DFT results

With LDA on rescaled PBEsol geometries, we obtain for the W(750) surface (space group Im-3m) (miscut from (110), without reconstruction) (remark: not checked against measurements) a WF of 4.8 eV. Experimentally, W (Im-3m) has a work function of 4.6 eV (approximate mid-value of reported values).

Calculations on Ag/Ru(0001) surface alloy with 0.25 ML Ag in the top layer with RPBE (remark: the added element's arrangement is assumed) yield a WF of 4.7 eV.

Calculations on the (101) surface of NiSi (space group Pnma) (outer planes as cut: Si/Si/Ni2/Ni at depths of 0.0/0.6/0.8/2.2 Å, axes: 5.2 × 3.4 × 5.6 Å) with optB88-vdW//rev-vdW-DF2 (remark: not checked against measurements) yield a WF of 5.1 eV. Experiment gives NiSi (Pnma) a work function of 4.82 eV.

Calculations on the Ni$_{2}$Si(100) surface (space group Pnma) (outer planes as cut: Ni/Ni/Ni/Ni at depths of 0.0/0.6/1.1/1.7 Å, axes: 5.0 × 3.7 × 7.0 Å) with rev-vdW-DF2 (remark: not checked against measurements) yield a WF of 4.8 eV. Experimentally, Ni2Si (Pnma) has a work function of 4.94 eV.

Calculations on the WSi$_{2}$(213) surface (space group I4/mmm) (axes: 3.2 × 3.2 × 7.9 Å) with r²SCAN+rVV10//rev-vdW-DF2 (remark: not checked against measurements) yield a WF of 4.4 eV. Experimentally, WSi2 (I4/mmm) has a work function of 4.62 eV.

With optB88-vdW//rev-vdW-DF2, we obtain for the (100) surface of Rh2Si (space group Pnma) (outer planes as cut: Rh/Rh/Rh/Rh at depths of 0.0/0.7/1.0/1.7 Å, axes: 5.5 × 3.9 × 7.4 Å) (remark: not checked against measurements) a WF of 4.7 eV.

With r²SCAN+rVV10, we obtain for Pt (111) (remark: the program warned about an electronic state) a WF of 5.8 eV.

With r²SCAN+rVV10, we obtain for Cu(111) with a quarter monolayer of I (remark: the added element's arrangement is assumed) a WF of 4.8 eV.